Calculated properties

C2 O6 Th1 (C2/c) | r²SCAN shifted to the HSE06 gap | direct absorption onset at α = 1 μm⁻¹: 6.66 eV | calculated absorption edge offset above Eg: 0.16 eV | direct absorption onset at α = 10 μm⁻¹: 6.90 eV | direct-transition absorption coefficient α(589 nm): 0.00 per μm | η_max of an ideal 0.5 μm thick solar cell (direct transitions only): 0.0 %